According to r2SCAN+rVV10, the etch step (*Si)SiF3 + F2(g) → *SiF + SiF4(g) (F2 breaking the last Si-Si back bond; once the site has reacted with 2 HF) on Si(110) with a monolayer of H (one on each outermost Si atom) (1.25 nm² surface cell) (remark: not checked against measurements; may include the relief of strain in an etched pit) has a reaction energy ΔE$_r$ (free reactants → free products) of -9.19 eV.

At the HSE06 ΔSCF on r2SCAN+rVV10 geometries level, a C atom (in a molecule with no bond to the surface; bonded to 2 H, O and C) of intact adsorbed BuOH on β-Si$_3$N$_4$(0001) surface with 6.0 NH$_2$ and 6.0 NH groups per nm² (coverage = 0.67/nm2) (remark: not checked against measurements) shows a core-level C 1s binding-energy shift (relative to C bonded to 2 H, O and C in gaseous BuOH) of -1.61 eV.